First-principles data

| Formula | Case | Theory | Minimum adsorbate–surface Al–Cu distance [Å] | Shortest Al_ads–Al_surf distance [Å] | Minimum adsorbate–surface O–Al distance [Å] | Minimum adsorbate–surface C–Al distance [Å] | Longest C–C bond in the adsorbed species [Å] | max. Al-O bond length (adsorbate) [Å] |
|---|---|---|---|---|---|---|---|---|
| Al(acac)I adsorbed on Al/Cu-terminated θ-CuAl2(101) | acac: acetylacetonate | rev-vdW-DF2 | 2.37 | 2.94 | 1.93 | 2.11 | 1.52 | 1.85 |